Simulation summary

crystal & symmetry & system & functional & remark & result \\
\hline
amorphous In-Zn oxide (In:Zn = 1:2) & - & O atom (of a hydroxyl; neighbours Zn at 1.95 Å (which has 4 O), Zn at 1.99 Å (4 O), Zn at 2.04 Å (4 O); H at 1.030 Å; 1.03 Å from the defect) at interstitial H (charge +1; as a hydroxyl; nearest metals Zn at 2.4 Å, Zn at 2.6 Å, Zn at 2.6 Å, Zn at 2.6 Å and Zn at 2.7 Å) & DFT (r2SCAN) & such values missed their lab check; a learned potential made the glass; the structure isn't a minimum in HSE06 & ¹⁷O NMR quadrupolar coupling parameter C_Q -2.92 MHz; asymmetry parameter of the nuclear quadrupole interaction 0.31 \\
a-InGaZnO (In:Ga:Zn = 3:2:1) & - & O atom (bonded to 2 In and 1 Zn at 1.94 to 2.10 Å), defect-free, quenched sample 2 & LAK on r2SCAN geometries & such values missed their lab check; a learned potential made the glass & ¹⁷O NMR quadrupolar coupling parameter C_Q 4.89 MHz \\
wurtzite InN & - & germanium-for-indium substitution, charge +1 & hybrid DFT (HSE06) & - & smallest eigenvalue of the on-site force-constant matrix of Ge 22.4 eV/Å²; on-site force constant of Ge along the intermediate principal axis 22.6 eV/Å²; largest eigenvalue of the on-site force-constant matrix of Ge 22.6 eV/Å² \\
Pd$_{2}$Si & P-62m & (20-21) surface plane, outer planes as cut: Si/Pd/Pd/Pd at depths of 0.0/0.1/0.7/1.4 Å & RPBE//rev-vdW-DF2 & not checked against measurements; the surface reconstructs far from this termination & surface energy (at mid-range chemical potentials) 1.3 J m-2 \\
HF$_{2}$⁻ attack on SiH(SiH$_{3}$)$_{2}$-H (a cluster representing silicon) with Si–H cleavage in water & - & no further explicit waters, etchant at 1 mol/L, associative path & ωB97M-V/C-PCM//B3LYP-D4 & this method missed its lab check; with so few waters the separated reactants lie too high, so the etchant seems too reactive & ΔG‡ at 25 °C (maximum rise in G from the reactants or any prior minimum) 77.4 kJ/mol; log10 of the reaction rate per bond in 1/s from the Eyring equation at 25 °C with 1 M etchant -0.8 \\
gas-phase reaction ZnH(nPr) → ZnH + nPr & - & - & a collision-limit estimate on ωB97M(2)//PBE0-D3(BJ) & not checked against measurements & maximum possible log10 k∞ at 200 °C, k∞ in s⁻¹ -14.1; maximum possible log10 k∞ at 300 °C, k∞ in s⁻¹ -8.5; maximum possible log10 k∞ at 400 °C, k∞ in s⁻¹ -4.6 \\
an isolated pair of neutral Sn and Pt atoms & - & lowest electronic state found, relative to the separate atoms & scalar-relativistic Hartree-Fock & not checked against measurements & pair potential V(r) at r = 0.4 Å 8495.3 eV; pair potential V(r) at r = 0.45 Å 5914.1 eV; pair potential V(r) at r = 0.5 Å 4257.0 eV; pair potential V(r) at r = 0.6 Å 2367.4 eV; pair potential V(r) at r = 0.7 Å 1365.5 eV; pair potential V(r) at r = 0.8 Å 809.0 eV \\
gas-phase reaction Hf(MeCp)2Me(OMe) → Hf(MeCp)2(OMe) + Me & - & - & a collision-limit estimate on ωB97M-V//PBE0-D3(BJ) & not checked against measurements & maximum possible log10 k∞ at 200 °C, k∞ in s⁻¹ -12.1; maximum possible log10 k∞ at 300 °C, k∞ in s⁻¹ -6.8; maximum possible log10 k∞ at 400 °C, k∞ in s⁻¹ -3.1 \\